{"formula": "Mg5CdS2Se2Te2", "sg": "P1", "case": "on the lattice of Mg5ZnS2Se2Te2", "xc": "DFT-HSE06", "mean nearest-neighbour (NN) spacing [Å]": 2.510, "mean bond length between the Cd site and its 4 nearest neighbours [Å]": 2.634}
{"formula": "LuCoC2", "sg": "Amm2", "case": "+2.25% shear strain between [001] and [010]", "xc": "DFT (LDA)", "density of states N(E) averaged over approximately EF ± 0.2 eV [states/eV per atom]": 0.398}
{"formula": "Sc3RuPt2", "sg": "P4/mmm", "xc": "DFT-r2SCAN", "V/N [Å^3/atom]": 17.1}
{"formula": "Ga2Al2N3As", "sg": "P3m1", "case": "+2% biaxial strain in the (0001) plane", "xc": "DFT-HSE06", "theoretical VBM–CBM gap [eV]": 0.00}
{"formula": "LaGeN2F", "sg": "Cmcm", "xc": "DFT-r2SCAN", "V/N [Å^3/atom]": 15.9}
{"formula": "CaLaPrZn", "sg": "I4/mmm", "xc": "HISS", "density of states N(E) averaged over approximately EF ± 0.4 eV [states/eV per atom]": 0.710, "degree of spin polarisation around EF [%]": 12.23, "maximum site-projected spin moment [μ_B]": 2.052}
{"formula": "Cd3BAsO3", "sg": "P6_3/mmc", "xc": "DFT-r2SCAN", "enthalpy of formation [eV/atom]": -1.26}
{"formula": "ZrTa2Hf3", "sg": "P4/mmm", "xc": "SevenNet-0 (machine-learned potential)", "lowest ω_opt(Γ) (< 0 if imaginary) [cm⁻¹]": 42.76}
{"formula": "LaSe2", "sg": "Immm", "case": "+0.75% biaxial strain in the (010) plane", "xc": "MACE-MPA-0 (machine-learned potential)", "strain energy per atom [meV/atom]": 0.686, "average in-plane normal stress (+ tensile, − compressive) [GPa]": 0.500}
{"formula": "Nb3Mo3Ge2Si", "sg": "P-62m", "xc": "DFT-r2SCAN", "theoretical density [g/cc]": 8.669, "mean nearest-neighbour (NN) spacing [Å]": 2.582, "lattice constant a [Å]": 7.001, "lattice parameter c [Å]": 3.339, "mean bond length between the Nb site and its 13 nearest neighbours [Å]": 2.928}
{"formula": "Hf2VTiN4", "sg": "Pmm2", "xc": "optB86b-vdW", "density of states N(E) averaged over approximately EF ± 0.2 eV [states/eV per atom]": 0.486, "degree of spin polarisation around EF [%]": 19.33, "maximum site-projected spin moment [μ_B]": 0.862}
{"formula": "WCo3Al2", "sg": "P4/mmm", "case": "+1.5% biaxial strain in the (001) plane, other dimensions held", "xc": "r2SCAN+rVV10", "density of states N(E) averaged over approximately EF ± 0.2 eV [states/eV per atom]": 0.433, "strain energy per atom [meV/atom]": 9.115, "average in-plane normal stress (+ tensile, − compressive) [GPa]": 7.962}
{"formula": "AuHg2AlS4", "sg": "I-42m", "xc": "DFT-PBEsol", "enthalpy of formation [eV/atom]": -0.40}
{"formula": "NbPt2", "sg": "I4/mmm", "xc": "MACE-MPA-0 (machine-learned potential)", "enthalpy of formation [eV/atom]": -0.67}
{"formula": "Ge2TeSe", "sg": "Pm", "xc": "RPA@r2SCAN", "remark": "doubtful: it includes the strain energy of another functional's geometry", "mixing energy relative to GeTe and GeSe in the R3m structure [meV/atom]": 16.56}
{"formula": "SrCuAsF", "sg": "P4/nmm", "case": "+1.12% shear strain between [100] and [001]", "xc": "DFT-HSE06", "density of states N(E) averaged over approximately EF ± 0.2 eV [states/eV per atom]": 0.296, "strain energy per atom [meV/atom]": 0.283, "shearing stress (τ) [GPa]": 0.442}